First-principles data

formula & space group & case & functional & remark & electron effective mass [mₑ] \\
\hline
MgCdZnS3 & Imm2 & - & DFT-r2SCAN & - & 0.21 \\
Ca6SnSiNF & F-43m & - & DFT-r2SCAN & - & 0.09 \\
At2BrCl5 & Cm & - & r²SCAN+D3(BJ) & doubtful: it relaxed to a cell whose proportions differ from the given one's by over 8% & 1.15 \\
FrAsH & C2/m & - & HSEsol & - & 0.31 \\
KBr2 & C2/m & - & DFT-PBEsol & - & 0.78 \\
MgLaCuP2 & P3m1 & - & DFT-r2SCAN & - & 0.53 \\
In4AlP2As3 & Cm & - & rMS-RPBEl & - & 0.05 \\
GaAl2AsSb2 & Cm & - & rSCAN & - & 0.20 \\
KHgTlTe & F-43m & - & vdW-DF-cx & - & 0.32 \\
Ca2AuO2Br & R-3m & - & DFT-r2SCAN & - & 0.56 \\
Cu2Al2Se2TeS & P1 & - & MS2 & - & 0.20 \\
PbBi2S4 & R-3m & - & rVV10 & - & 0.21 \\
BaSrAgSbO6 & I-4 & - & DFT (LDA) & doubtful & 1.56 \\
Cs2AgAuBr2Cl4 & Fmmm & - & DFT-PBEsol & - & 0.23 \\
SnGeSTe & Pm & - & r²SCAN+rVV10 & - & 0.31 \\
Mg3CdSe4 & P-43m & - & DFT (LDA) & - & 0.14 \\
GaAlSeS & P3m1 & two-dimensional structure, 2L & r²SCAN+D3(BJ) & - & 0.55 \\
AlIn4GaSe6 & Cm & - & r²SCAN+D3(BJ) & - & 0.14 \\
Cd4ZnSeTe4 & Cm & - & r²SCAN+D4 & - & 0.09 \\
Ga2SnI6 & R3 & - & DFT (LDA) & - & 0.47 \\
KTlCdSnTe4 & I222 & - & r²SCAN+SOC & - & 0.31 \\
Mg2GaIn3O8 & R3m & - & DFT-PBEsol & - & 0.21 \\
Hf3S5Te & P31m & sheet, 1 layer & DFT (LDA) & - & 0.39 \\
Ba2Ta2O7 & C2/m & - & DFT-r2SCAN & - & 0.54 \\
Li3ClI2 & Imm2 & - & BEEF-vdW & - & 0.42 \\
Na2CdGeO4 & I-4 & - & OFR2 & - & 0.35 \\
RuAsSe & P21 & - & DFT-HSE06 & doubtful & 2.11 \\
Ca2Al2SiGeO8F2 & C2 & - & mBJ & - & 0.55 \\
CdIn2GeN4 & I-42m & - & DFT-HSE06 & - & 0.11 \\
Y2InGaAl3N7 & Cm & - & DFT-r2SCAN & - & 0.28 \\
Cd2Be4Se5S & P1 & - & DFT-PBEsol & - & 0.22 \\
Cs2Cd2SnTe4 & C2/m & - & DFT-PBEsol & doubtful & 0.32 \\